Calculated properties

With RPBE//r2SCAN+rVV10, we obtain for the reaction O-Hf(NEt2)3* + H2S → O-Hf(NEt2)2(SH)* + HNEt2 (co-reactant's ligand exchange; following O-H* + Hf(NEt2)4 → O-Hf(NEt2)3* + HNEt2; the grafted Hf is bonded to one O and one OH of the surface) on α-cristobalite SiO2(101) with 4.9 single silanols per nm² (1.63 nm² cell) (remark: not checked against measurements) an energy of adsorption before reaction, with negative values for bound states of -0.02 eV, a ΔE_rxn from the separated reactants to the separated products of -0.81 eV, an energy change from the separated reactants to the separated products, at the energetically preferred site found of -1.24 eV, an E_rxn with the gaseous product still adsorbed, relative to the separated reactants of 0.02 eV and a product desorption energy of -0.83 eV.

Calculations on the etch step (*Si)GeH2F + H(g) → *Si• + GeH3F(g) (H• breaking the last Ge-Si back bond, from the Ge side) on (111)-oriented silicon in which every top surface atom carries one H atom (1.15 nm² cell) with HSE06-D3(BJ)//r2SCAN+rVV10 with a ωB97M-V cluster correction (remark: not checked against measurements) yield an energy change on adsorption of the intact reactant (negative if bound) of 0.02 eV, a ΔE (separated reactants → separated products) of -0.74 eV, an energy of reaction from infinitely separated reactants to surface-bound products prior to desorption of -1.02 eV and a desorption energy of the gas-phase product of 0.28 eV.